DFT (PBEsol) predicts that AsInS4 in I-4 has a conduction-band effective mass of 0.77 m₀. DFT (PBEsol) predicts that BrMgS2Sb in C2/m has a conduction-band effective mass of 0.38 m₀.